Ti2N2S [Cmc21] / evGW0@PBEsol / calculated smallest direct gap: 3.164 eV
CrSBr (chromium thiobromide) [C2/m] / r²SCAN+rVV10 / mean distance from the S site to its 3 nearest neighbours: 2.340 Å